r²SCAN+rVV10//rev-vdW-DF2 gives the reaction Ru(dmbd)(CO)3* → Ru(dmbd)(CO)2* + CO* on Ru(0001) precovered with 7.5 NH per nm² (1.59 nm² cell, dmbd: 2,3-dimethylbutadiene) (remark: the same calculation in rev-vdW-DF2 missed its lab check on clean surfaces' barriers; the layer has a lower arrangement that the search missed) an E_TS relative to the gas-phase reactant of -3.47 eV and a difference in gas-referenced transition-state energy between the covered and clean surfaces (covered − clean) of 0.75 eV.
optB88-vdW//rev-vdW-DF2 predicts that HCOOH* → HCOO* + H* on Mo(321) already carrying 3.0 × 10¹⁴ (CH3)3CN/cm² (surface cell area 1.67 nm²) (remark: the same calculation in rev-vdW-DF2 missed its lab check on clean surfaces' barriers; the layer has a lower arrangement that the search missed; counts from the reactant's rearranged layer; the search may have missed a lower arrangement of the layer; any barrier to entering the layer is left out) has an E_TS relative to the gas-phase reactant of -0.88 eV.
RPBE//rev-vdW-DF2 predicts that Si2Cl6* → 2 SiCl3* over Si-terminated tetragonal MoSi2(112) bearing 19.4 Mo atoms/nm² (surface cell area 1.24 nm²) (remark: only an estimate, as no saddle converged; a reactant or product has no intact minimum) has an E_TS relative to the gas-phase reactant of 0.08 eV.
RPBE//rev-vdW-DF2 predicts that the surface reaction cyclo[CH(CH2CH3)CH2CH2CH2CH2](ads) → cyclo[C(CH2CH3)CH2CH2CH2CH2](ads) + H(ads) on Rh(100) has an E_TS relative to the gas-phase reactant of 1.49 eV.
optB88-vdW//rev-vdW-DF2 gives the reaction Ir(EtCp)(chd)* → Ir(cyclo[CH2CHCHCHCHCH])(EtCp)* + H* on Ir(211) precovered with 7.7 O per nm² (1.82 nm² cell, chd: 1,3-cyclohexadiene) (remark: the same calculation in rev-vdW-DF2 missed its lab check on clean surfaces' barriers; a lower path may have been missed) an E_TS relative to the gas-phase reactant of -1.78 eV.
RPBE//rev-vdW-DF2 predicts that the surface step Ni(CH2CHCH2)2* → Ni(CH2CHCH2)(CH2CCH2)* + H* on the Ni termination of δ-Ni2Si(100) (cell axes b < a < c) covered beforehand with 6.7 CH3 per nm² (surface cell area 1.05 nm²) (remark: the layer rearranges into a higher form than its reference, and a lower one may exist) has an E_TS relative to the gas-phase reactant of 2.17 eV.
r²SCAN+rVV10//rev-vdW-DF2 predicts that the elementary step Ti(N(CH3)2)4* → Ti(N(CH3)2)3* + N(CH3)2* on an H-precovered (13.2 nm⁻²) Si-terminated C54-TiSi2(111) slab (surface cell area 1.82 nm²) (remark: the same calculation in rev-vdW-DF2 missed its lab check on clean surfaces' barriers; the layer has a lower arrangement that the search missed; the surface itself rearranges; counts from the reactant's rearranged layer; the top may be too high, as its layer is in a higher form than the reactant's; the search may have missed a lower arrangement of the layer; may include a further rebuilding of the surface; any barrier to entering the layer is left out) has an E_TS relative to the gas-phase reactant of -0.38 eV.
r²SCAN+rVV10//rev-vdW-DF2 gives the reaction Ni(iPr-amd)2* → Ni(iPr-amd)* + iPr-amd* on Al/Ni-terminated NiAl(110) precovered with 21.9 Ni per nm² (1.64 nm² cell, iPr-amd: N,N'-diisopropylacetamidinate) (remark: the same calculation in rev-vdW-DF2 missed its lab check on clean surfaces' barriers; the barrier may be far too high, as the path may not begin at the reactant's lowest pose; the surface itself rearranges; may include the slab's own magnetism; the program warned about an electronic state) an E_TS relative to the gas-phase reactant of -4.61 eV.
RPBE//rev-vdW-DF2 gives the reaction I2* → 2 I* on Ni/Si-terminated NiSi(111) precovered with 13.0 O per nm² (surface cell area 1.16 nm²) (remark: the layer has a lower arrangement that the search missed; the surface itself rearranges; counts from the reactant's rearranged layer; the top may be too high, as its layer is in a higher form than the reactant's; may include a further rebuilding of the surface; any barrier to entering the layer is left out; only an estimate, as no saddle converged) an E_TS relative to the gas-phase reactant of 0.76 eV.
optB88-vdW//rev-vdW-DF2 predicts that the reaction HCl* → Cl* + H* on Si-terminated MnP-type RhSi(011) (axes b < a < c) precovered with 15.2 F per nm² (1.58 nm² cell) (remark: the same calculation in rev-vdW-DF2 missed its lab check on clean surfaces' barriers; the layer has a lower arrangement that the search missed; the surface itself rearranges; the layer rearranges into a lower form than its reference; may include a further rebuilding of the surface; the layer is metastable; only an estimate, as no saddle converged; a reactant or product has no intact minimum) has an E_TS relative to the gas-phase reactant of 0.13 eV and a difference in gas-referenced transition-state energy between the covered and clean surfaces (covered − clean) of 0.38 eV.
r²SCAN+rVV10//rev-vdW-DF2 gives SiH3N(CH3)2* dissociation to SiH2N(CH3)2* and H* on the Co/Si-terminated CoSi(100) surface at a preadsorbed CO coverage of 3.4 nm⁻² (surface cell area 1.17 nm²) (remark: the same calculation in rev-vdW-DF2 missed its lab check on clean surfaces' barriers; the slab's lower magnetic state isn't used) an E_TS relative to the gas-phase reactant of -2.42 eV.
rev-vdW-DF2 gives TiF4(a) → TiF3(a) + F(a) on Al-terminated Al3Ti(110) predosed to a coverage of 17.9 Ti atoms/nm² (surface cell area 1.4 nm²) (remark: this method missed its lab check on clean surfaces' barriers; the surface itself rearranges; the program warned about an electronic state) an E_TS relative to the gas-phase reactant of -5.13 eV and a difference in gas-referenced transition-state energy between the covered and clean surfaces (covered − clean) of -3.82 eV.